Computed values

compound & symmetry & method & D(E) averaged from about 0.2 eV below to about 0.2 eV above E$_{F}$ [states/eV per atom] \\
\hline
MnFeSi2 & P4/mmm & PBEsol+SOC & 0.775 \\